Computed values

formula; symmetry; theory; formation energy [eV atom⁻¹]
rubidium palladium phosphide (Rb2PdP2); Cmcm, #63; HSE06; -0.61
CdIn2Se4 (cadmium indium selenide); P-3m1, #164; HSE06+D3; -0.57
CrPO4 (chromium(III) phosphate); Imma, #74; r2SCAN+U; -2.47
As2OS2; P-1, #2; r2SCAN+rVV10; -0.48